Task: estimate the r²SCAN result for zirconium at the coincidence interface of rhodium (111) with silicon-terminated 3C-SiC(111) (A = 0.75 nm² per solute, coincidence lattice of 4:3 surface meshes, azimuthal rotation 30°, SiC strained by 0.7% and 0.7%) (remark: not checked against measurements; an idealized interface, with no sites tried inside the SiC; the conductor would break within itself first; includes a transfer of charge that parted faces wouldn't have).
Answer: ΔE_seg (free surface) for a solute moving from a bulk Rh substitutional site onto the SiC fracture surface, negative if bound 2.20 eV